DFT results

InGaZnO4 in a low-density amorphous state at 5.24 g/cm³, O atom (bonded to 2 In and 2 Zn; 3.88 Å from the defect) at interstitial H (charge -1; as a hydroxyl; nearest metals Zn at 2.7 Å, In at 2.7 Å, Ga at 3.0 Å, Ga at 3.1 Å and In at 3.2 Å); r2SCAN (remark: not checked against measurements; a learned potential made the glass; metals trap two of the electrons, and in HSE06 such forms are almost never as stable as charge +1; includes a lasting rearrangement of the glass; without the cell's charged background, about 0.2 eV higher per unit of positive charge; with the core hole its sign may differ); initial-state chemical shift of the O 1s binding energy from its mean in the defect-free film 0.05 eV; ΔE_B(O 1s, initial state) with respect to the same site in the defect-free cell 0.11 eV